compound & space group & system & method & remark & result \\
\hline
Hf₂BiNaO₆ & C2/m & Hf-site Lu, 1/6 substitution & WC & - & net μ_spin per cell 0.997 Bohr magnetons; maximum site-projected spin moment 0.242 Bohr magnetons \\
FeLaCN & P4/nmm & (100) slab, thickness t = 9.0 Å & r²SCAN & - & average nearest-neighbor distance 1.834 Å; vertical distance between the film's topmost and bottommost nuclei 7.360 Å; smallest interatomic separation 1.344 Å \\
Ti6TaMoCu4 & I4/mmm & - & PBEsol & - & volume 15 Å³/atom \\
AlCo₃ & Fm3̄m & Co-site Fe (next to 4 Al and 4 Co), 1/24 substitution & HSE06 & - & DOS near EF (about ±0.4 eV) 0.326 states/eV per atom; spin polarization around the Fermi energy -34.88 %; net μ_spin per cell 44.18 Bohr magnetons; maximum site-projected spin moment 3.062 Bohr magnetons \\
SnAuPd₄ & C2/m & (110) slab, thickness t = 3.6 Å & HSE06 & - & calculated VBM–CBM gap 0.0 eV \\
Y₄N₂S₂Se & C2/m & - & PET-MAD-S 1.6+D3(BJ) (machine-learned potential) & - & K0 74 GPa \\
Ga₅N₃S₃ & Pmm2 & - & r²SCAN & - & optical reflectivity at a wavelength of 589 nm 21.64 %; optical constant n at 589 nm 2.732; extinction coefficient at 589 nm 0.139; optical constant n at 193 nm 2.860; extinction coefficient at 193 nm 1.685 \\
Pt₃Hf₂Mg₂ & R3̄m & (101̄1) slab, thickness t = 7.8 Å & r²SCAN+D3(BJ)-ATM & - & workfunction 3.3 eV \\
SnZn₂Se₂S₂ & P2 & - & SOGGA11 & - & formation enthalpy -0.4 eV per atom \\
hexagonal Ni₃N & - & Ni-site Zn, 1/18 substitution & BEEF-vdW & - & DOS near EF (about ±0.4 eV) 0.580 states/eV per atom \\
CaH₄SeO₆ & C2/c & neutral O vacancy defect (next to 1 Se), 24-atom supercell & HSE06 & - & average outward relaxation of the first-neighbor shell around the defect -0.223 Å; max. displacement of host atoms 0.354 Å \\
HfGeO₄ & I4₁/a & Hf-site Mg, 1/4 substitution & DD-RSH-CAM & - & calculated widest band gap in the vicinity of the Fermi level 4.407 eV; calculated energy of the lowest unoccupied state relative to the highest occupied state 1.930 eV; net μ_spin per cell 2 Bohr magnetons; maximum site-projected spin moment 0.695 Bohr magnetons \\
Y3Sc2InN6 & P-3m1 & neutral N interstitial, 36-atom cell, from the pure elements & r²SCAN & - & formation energy E_f 2.6 eV \\
LiZnPO4 & I-4 & (100) surface, 11.8 Å film & HSE06 & - & surface energy 0.7 J/m2 \\
ScZrPtPd & F-43m & (110) surface, 7.0 Å film & WC & doubtful: it includes the strain energy of another functional's geometry & surface energy 1.5 J/m2 \\
Y3IrPd2Al3 & P-62m & (10-10) surface, 18.1 Å film & LDA & - & DOS near EF (about ±0.2 eV) 0.644 states/eV per atom \\